compound; symmetry; system; method; volume [Å³/atom]
IrCo2Ni; No. 187; -; PET-OMat-S (machine-learned potential); 12
Sn3Ge6Si; No. 160; (0001)-plane biaxial strain: +1%; MACE-MPA-0 (machine-learned potential); 27